Task: estimate the DFT (r2SCAN) result for tantalum oxide nitride (I4<sub>1</sub>md).
Answer: peak electromechanical coupling k² of the shear thickness mode 15.2 %, largest effective e<sub>31</sub> of a substrate-clamped film 1.71 C/m² and highest piezoelectric harvester figure of merit 9.7 GPa

Q: What does DFT (r2SCAN) give for RbCdCO<sub>3</sub>F (P-6c2)?
A: The specific heat capacity at constant volume c<sub>V</sub> (T = 298 K) is 0.463 J/(g K).

Q: What does r2SCAN + spin-orbit coupling give for p-type carriers in cuprous sulfate (Fddd)?
A: The maximum PF/τ at 300 K is 19 ×10¹⁰ W/(m K² s), the maximum PF/τ at 600 K is 29 ×10¹⁰ W/(m K² s) and the maximum PF/τ at 900 K is 32 ×10¹⁰ W/(m K² s).

Task: estimate the r2SCAN + spin-orbit coupling result for LiNbO2 (P63/mmc).
Answer: thermopower S (undoped, T = 900 K) 569 uV/K